CoAl (cobalt aluminide) (space group No. 221), He$_{i}$ migration by RPBE on rescaled r2SCAN geometries (remark: not checked against measurements; run without spin, though r2SCAN would give the crystal moments; the barrier differs much at the rougher settings that chose the path) => migration barrier for diffusion in three dimensions (without zero-point energy) 0.20 eV, migration barrier for diffusion in three dimensions (with zero-point energy from r2SCAN) 0.18 eV
NiSi$_{2}$ (nickel disilicide) (space group No. 225), C$_{i}$ migration by DFT (r2SCAN) (remark: not checked against measurements) => migration barrier for diffusion in three dimensions (without zero-point energy) 0.53 eV, migration barrier for diffusion in three dimensions (with zero-point energy) 0.50 eV
Ti5Si3 (space group P63/mcm), N migration by the interstitial mechanism by r2SCAN+rVV10 on rescaled r2SCAN geometries (remark: not checked against measurements) => migration barrier for diffusion in three dimensions (without zero-point energy) 4.54 eV, migration barrier for diffusion in three dimensions (with zero-point energy from r2SCAN) 4.53 eV
Mo3Si (space group Pm-3n), C migration by the interstitial mechanism by PBEsol on rescaled r2SCAN geometries (remark: not checked against measurements) => migration barrier for diffusion in three dimensions (without zero-point energy) 0.27 eV, migration barrier for diffusion in three dimensions (with zero-point energy from r2SCAN) 0.25 eV